First-principles data

With DFT (r2SCAN), we obtain for the V4W5(110) surface (space group I4/mmm) (13.0 Å thick) a surface energy of 3.18 J/m2.